Computed values

Crystal & Space group & System & Functional & Remark & Formation energy [eV per atom] \\
\hline
Nb$_{2}$Ti$_{2}$C$_{3}$N & I4/mmm, no. 139 & - & PET-OMat-S (machine-learned potential) & - & -0.92 \\
PaSb2 & P4/nmm & - & MACE-MPA-0 (machine-learned potential) & - & -0.53 \\
RuFeCoSi & F-43m & - & DFT (LDA) & - & -0.33 \\
SbNbS$_{4}$ & P2/m, no. 10 & two-dimensional structure, 1 layer & SevenNet-0 (machine-learned potential) & doubtful: it includes the strain energy of another functional's geometry & -0.57 \\